DFT results

We ran r2SCAN on MoOBr<sub>2</sub>I<sub>2</sub> (C2/m, monoclinic) (remark: doubtful: it includes the strain energy of another functional's geometry) and found that its enthalpy of formation is -0.90 eV per atom.
We ran MACE-MPA-0 (machine-learned potential) on ordered Sn<sub>0.5</sub>Si<sub>0.5</sub>O<sub>2</sub> (I-4, tetragonal) (+3% equibiaxial strain in (001)) and found that its volume per atom is 19.1 Å^3/atom.